At the PBEsol+DMFT level, MnFePd2Ni4 [No. 25] shows a largest lasting moment of a d shell in the paramagnet of 3.723 μB and a largest instantaneous moment of a d shell of 3.852 μB.

According to PBEsol+DMFT, TiAg3 [No. 225] has a largest lasting moment of a d shell in the paramagnet of 0.569 μB, a largest instantaneous moment of a d shell of 1.810 μB and a mass enhancement of the quasiparticles of 1.415.

At the PBEsol+DMFT level, a neutral Mn vacancy in MnHfAs2 [P-3m1] (32-atom cell) shows a largest lasting moment of a d shell in the paramagnet of 3.714 μB and a largest instantaneous moment of a d shell of 3.844 μB.

According to PBEsol+DMFT, NbIrCo [Cmcm] has a largest lasting moment of a d shell in the paramagnet of 0.218 μB, a largest instantaneous moment of a d shell of 1.718 μB and a mass enhancement of the quasiparticles of 1.267.

According to PBEsol+DMFT, HfCoSi(001) surface [No. 62] (7.0 Å thick film) has a largest lasting moment of a d shell in the paramagnet of 0.251 μB, a largest instantaneous moment of a d shell of 1.427 μB and a mass enhancement of the quasiparticles of 1.235.

According to PBEsol+DMFT, 3R-MoTe2 has a largest lasting moment of a d shell in the paramagnet of 0.065 μB and a largest instantaneous moment of a d shell of 1.787 μB.

According to PBEsol+DMFT, Sr2TiTaO6 [No. 225] has a largest lasting moment of a d shell in the paramagnet of 0.272 μB and a largest instantaneous moment of a d shell of 1.308 μB.

According to PBEsol+DMFT, Li on the Nb site in NbO [No. 221] (8.33% Li doping) has a largest lasting moment of a d shell in the paramagnet of 0.126 μB and a largest instantaneous moment of a d shell of 1.578 μB.

According to PBEsol+DMFT, Zn on the Ni site in MnNi2Al4 [No. 166] (1 of 8 replaced) has a largest lasting moment of a d shell in the paramagnet of 1.555 μB and a largest instantaneous moment of a d shell of 2.354 μB.

According to PBEsol+DMFT, TaW3Nb [Fmm2] has a largest lasting moment of a d shell in the paramagnet of 0.079 μB, a largest instantaneous moment of a d shell of 1.710 μB and a mass enhancement of the quasiparticles of 1.020.

According to PBEsol+DMFT, Cu on the Co site in L21 NbCo2Al (12.5% Cu doping) has a largest lasting moment of a d shell in the paramagnet of 0.725 μB and a largest instantaneous moment of a d shell of 1.716 μB.

At the PBEsol+DMFT level, Sc3RhGaAl2Sn2 [No. 38] shows a largest lasting moment of a d shell in the paramagnet of 0.000 μB, a largest instantaneous moment of a d shell of 1.162 μB and a mass enhancement of the quasiparticles of 1.009.

According to PBEsol+DMFT, Sc4RuCu [No. 123] has a largest lasting moment of a d shell in the paramagnet of 0.000 μB, a largest instantaneous moment of a d shell of 1.435 μB and a mass enhancement of the quasiparticles of 1.005.

At the PBEsol+DMFT level, Ag2Cr3TaS8 [No. 10] (remark: not the ground state) shows a largest lasting moment of a d shell in the paramagnet of 3.072 μB and a largest instantaneous moment of a d shell of 3.296 μB.

At the PBEsol+DMFT level, NbCu4 [No. 87] shows a largest lasting moment of a d shell in the paramagnet of 0.280 μB, a largest instantaneous moment of a d shell of 1.798 μB and a mass enhancement of the quasiparticles of 1.143.

At the PBEsol+DMFT level, Co on the Pt site (next to 4 Cu and 8 Pt) in Pt6CuSb [No. 123] (1 of 24 replaced) shows a largest lasting moment of a d shell in the paramagnet of 1.767 μB and a largest instantaneous moment of a d shell of 1.971 μB.

At the PBEsol+DMFT level, V4Pt5Au [No. 123] shows a largest lasting moment of a d shell in the paramagnet of 0.388 μB, a largest instantaneous moment of a d shell of 1.956 μB and a mass enhancement of the quasiparticles of 1.323.

At the PBEsol+DMFT level, YMnAu4 [No. 123] shows a largest lasting moment of a d shell in the paramagnet of 3.904 μB and a largest instantaneous moment of a d shell of 3.984 μB.

At the PBEsol+DMFT level, MnFeAl2(110) surface [No. 225] (8.2 Å thick film) shows a largest lasting moment of a d shell in the paramagnet of 2.951 μB and a largest instantaneous moment of a d shell of 3.212 μB.

According to PBEsol+DMFT, a neutral Cu-on-As antisite in CuAsO4 [I-4] (24-atom cell) has a largest lasting moment of a d shell in the paramagnet of 0.271 μB and a largest instantaneous moment of a d shell of 0.982 μB.

According to PBEsol+DMFT, a neutral Ni-on-As antisite in SrNi4SbAs2 [P4/mmm] (32-atom cell) has a largest lasting moment of a d shell in the paramagnet of 0.154 μB and a largest instantaneous moment of a d shell of 1.003 μB.

According to PBEsol+DMFT, a neutral vanadium-on-Hf antisite (site 1 of 3) in VHf3TaS10 [No. 156] (periodic cell with 45 atoms) has a largest lasting moment of a d shell in the paramagnet of 1.645 μB and a largest instantaneous moment of a d shell of 2.173 μB.

At the PBEsol+DMFT level, an isolated sheet of MnRhCl6 [No. 5] (1L) shows a largest lasting moment of a d shell in the paramagnet of 4.109 μB and a largest instantaneous moment of a d shell of 4.196 μB.

According to PBEsol+DMFT, PtPdSe4 [No. 12] has a largest lasting moment of a d shell in the paramagnet of 0.057 μB, a largest instantaneous moment of a d shell of 0.953 μB and a mass enhancement of the quasiparticles of 1.028.